Simulation summary

SrCu₃O₄ (strontium copper oxide) in Pm3̄n, No. 223 (on the lattice of CaCu3O4) was studied in PBEsol, where its calculated band-gap energy equals 0.00 eV.
ordered Sr₀.₅Ca₀.₅CuAs in P3̄m1, No. 164 was studied in PBEsol, where its calculated band-gap energy equals 0.00 eV.
FeAg₃F₇ (iron silver fluoride) in Cmmm, No. 65 (+1.8% shear strain between [100] and [001]) was studied in PBEsol, where its calculated band-gap energy equals 0.00 eV.
AlPd₆Te (aluminum palladium telluride) in P4/mmm, No. 123 was studied in HSE06, where its calculated band-gap energy equals 0.00 eV.